HSE06 with spin–orbit coupling predicts that CB electrons in rubidium strontium chromium oxide (Rb₂SrCr₂O₈) in #166 has a Seebeck coefficient at 600 K (doping 1e+18 per cm³) of -784 μV/K, a Seebeck coefficient at 600 K (doping 1e+19 per cm³) of -586 μV/K, a Seebeck coefficient at 600 K (doping 1e+20 per cm³) of -387 μV/K and a Seebeck coefficient at 600 K (doping 1e+21 per cm³) of -190 μV/K.